First-principles data

r²SCAN+rVV10 on rescaled rev-vdW-DF2 geometries gives Al in place of one Rh atom 1.2 Å below the Rh(110) surface (remark: the same calculation in rev-vdW-DF2 missed its lab check on pure metals) a substitution energy E_sub (Al on the Rh site, elemental solid reference states) of -2.25 eV.